DFT results

Q: What does MACE-MPA-0 (machine-learned potential) give for trigonal Ta₂W₃CN₄ (#156)?
A: The lowest optical phonon at the zone centre (negative if imaginary) is 53.40 cm⁻¹.

Task: estimate the SevenNet-l3i5 (machine-learned potential) result for rhombohedral cesium potassium bismuth fluoride CsK₂BiF₆ (#146).
Answer: shear modulus (Hill average) 10.63 GPa, Young's modulus (Hill average) 27.71 GPa, elastic constant C11 45.06 GPa, elastic constant C12 21.80 GPa, elastic constant C13 16.34 GPa and elastic constant C33 24.85 GPa